{"compound": "Ru2 Ta1 Ti1", "space_group": "Fm-3m, cubic", "system": "(110) surface plane, 4.4 Å thick film", "method": "GGA-PBEsol", "WF [eV]": 4.44}
{"compound": "InPb4Te5", "space_group": "I4/mmm", "system": "(100) surface, 4.5 Å film", "method": "AM05", "WF [eV]": 3.91}
{"compound": "CoNiCuSn", "space_group": "P21/m", "system": "(010) surface, 4.3 Å film", "method": "r2SCAN meta-GGA", "WF [eV]": 4.58}
{"compound": "AgAl5", "space_group": "P2/m", "system": "(001) surface, 13.9 Å film", "method": "r2SCAN meta-GGA", "WF [eV]": 4.10}